α-quartz germanium(IV) oxide(0001) slab, 7.7 Å thick by HSE06 => computed band gap 4.23 eV [experiment: bulk GeO2 (hexagonal, quartz type, P3121): band gap = 6.6 eV]
AlBP2 in R3m, rhombohedral by LDA => computed band gap 0.48 eV
Cl6CsKSn(110) slab in F-43m, cubic, 11.2 Å thick by WC => computed band gap 2.56 eV
Na6PS8Sb in P-4, tetragonal by r2SCAN+D3(BJ) => computed band gap 2.17 eV
β-Ga2O3 in C2/m by PBE+D4 => computed band gap 1.94 eV [experiment: band gap = 4.6 eV (β)]
AlAs2Ga2P(100) slab in I-4m2, tetragonal, 5.9 Å thick by PBE => computed band gap 0.25 eV
GeSi3Sn2 in Imm2, orthorhombic by RPBE => computed band gap 0.00 eV
Zr2SnGeSi2N8 in Pm by HSE06@PBE => computed band gap 2.68 eV
BiSbSe2Te in R3m, rhombohedral, two-dimensional (2D) nanosheet, thickness 1 layer by HSE06 => computed band gap 1.30 eV [experiment: bulk BiSbSe2Te (phase not stated): band gap = 0.3 eV (single crystal, approximate, bulk gap of topological insulator)]
LiO6SbSnTi in R3, rhombohedral by WC => computed band gap 1.74 eV
zinc-blende aluminium antimonide(110) slab, 8.7 Å thick by HSE06@PBE => computed band gap 1.27 eV [experiment: bulk AlSb (sphalerite, F-43m): band gap = 1.6 eV (298 K)]
C (carbon) in R-3, rhombohedral by vdW-DF-cx => computed band gap 3.47 eV [experiment: C (diamond, Fd-3m): band gap = 5.4 eV (298 K)]
β-disilver telluride(010) slab, 6.6 Å thick by revPBE => computed band gap 0.58 eV [experiment: bulk Ag2Te (α, monoclinic, P21/c): band gap = 0.1 eV]
ordered W0.6Mo0.4 in C2/m, monoclinic by PBEsol => computed band gap 0.00 eV
ordered Hf0.5Zr0.5GeO4 in I-4, tetragonal by HSE06@PBE => computed band gap 5.88 eV
GeMgO6SnTi in R3, rhombohedral by PBEsol+U => computed band gap 1.20 eV